Relaxed structures from a DFT study of an α-In2Se3-type monolayer of In2S3; at -1% biaxial strain

They can include metastable forms, forms that only their symmetry keeps from distorting, and reference structures, such as a clean host or a free molecule. Many lattices were held, and may come from another functional.

A free-standing sheet (2 In and 3 S atoms), relaxed in r2SCAN+rVV10:
5
Lattice="3.3177 -1.9155 0 3.3177 1.9155 0 0 0 21" pbc="T T F"
S 5.376 -0.031 7.478
In 0.947 -0.06 8.684
S 2.823 0.158 10.5
In 5.392 -0.024 12.316
S 0.945 -0.043 13.522

A free-standing sheet (2 In and 3 S atoms), relaxed in r2SCAN:
5
Lattice="3.3341 -1.9249 0 3.3341 1.9249 0 0 0 21" pbc="T T F"
S 5.415 -0.024 7.476
In 0.963 -0.058 8.672
S 2.811 0.174 10.5
In 5.421 -0.035 12.328
S 0.95 -0.058 13.524

A free-standing sheet (2 In and 3 S atoms), relaxed in r2SCAN while held at one point of the path of reversal:
5
Lattice="3.3341 -1.9249 0 3.3341 1.9249 0 0 0 21" pbc="T T F"
S 5.416 -0.024 7.48
In 0.962 -0.058 8.677
S 2.811 0.175 10.505
In 5.421 -0.036 12.332
S 0.95 -0.058 13.529

A free-standing sheet (2 In and 3 S atoms), relaxed in PBEsol:
5
Lattice="3.3101 -1.9111 0 3.3101 1.9111 0 0 0 21" pbc="T T F"
S 5.361 -0.036 7.487
In 0.941 -0.065 8.699
S 2.817 0.158 10.5
In 5.382 -0.018 12.301
S 0.946 -0.038 13.513

A free-standing sheet (2 In and 3 S atoms), relaxed in PBEsol while held at one point of the path of reversal:
5
Lattice="3.3101 -1.9111 0 3.3101 1.9111 0 0 0 21" pbc="T T F"
S 5.352 -0.055 7.492
In 0.945 -0.088 8.707
S 2.877 0.224 10.504
In 5.346 -0.031 12.306
S 0.927 -0.05 13.514

A free-standing sheet (2 In and 3 S atoms), relaxed in LDA:
5
Lattice="3.2796 -1.8935 0 3.2796 1.8935 0 0 0 21" pbc="T T F"
S 5.306 -0.036 7.509
In 0.928 -0.063 8.718
S 2.808 0.146 10.5
In 5.328 -0.015 12.282
S 0.935 -0.033 13.491

A free-standing sheet (2 In and 3 S atoms), relaxed in LDA while held at one point of the path of reversal:
5
Lattice="3.2796 -1.8935 0 3.2796 1.8935 0 0 0 21" pbc="T T F"
S 5.298 -0.054 7.514
In 0.931 -0.084 8.726
S 2.87 0.213 10.505
In 5.291 -0.029 12.286
S 0.915 -0.045 13.492
